Computed values

MACE-MPA-0 (machine-learned potential) predicts that orthorhombic ordered Sr0.5Ca0.5Mg0.25Zn0.75 (Fmmm) has a formation enthalpy of -0.16 eV atom⁻¹. PBEsol predicts that monoclinic francium copper arsenide FrCuAs (C2/m) has a formation enthalpy of -0.20 eV atom⁻¹. optPBE-vdW predicts that monoclinic Cu3AgZn2Ge2Se8 (C2) (remark: doubtful: it includes the strain energy of another functional's geometry) has a formation enthalpy of -0.32 eV atom⁻¹. r2SCAN+D3(BJ) predicts that monoclinic ZnGePAs (Cc) has a formation enthalpy of -0.25 eV atom⁻¹. HSE06 gives rhombohedral molybdenum palladium selenide Mo3PdSe8 (R-3) a formation enthalpy of -0.33 eV atom⁻¹. optB86b-vdW gives Sb3Te2Se2 (C2/m) (remark: doubtful: it includes the strain energy of another functional's geometry) a formation enthalpy of -0.13 eV atom⁻¹. MACE-MPA-0 (machine-learned potential) gives monoclinic Sc2C3N6 (C2/m) a formation enthalpy of -0.74 eV atom⁻¹. rVV10 predicts that Hf4Ta4TeSe3 (I4mm) has a formation enthalpy of -0.61 eV atom⁻¹. PBEsol predicts that cubic CsKNaUCl6 (F-43m) has a formation enthalpy of -1.82 eV atom⁻¹. LDA predicts that monoclinic LaScH2I4 (C2/m) (remark: doubtful: it includes the strain energy of another functional's geometry) has a formation enthalpy of -1.52 eV atom⁻¹. MACE-MPA-0 (machine-learned potential) gives Mg2HgS3 (Fdd2) a formation enthalpy of -0.99 eV atom⁻¹. MACE-MPA-0 (machine-learned potential) predicts that monoclinic intermetallic Zr4ZnIn (C2/m) has a formation enthalpy of -0.19 eV atom⁻¹.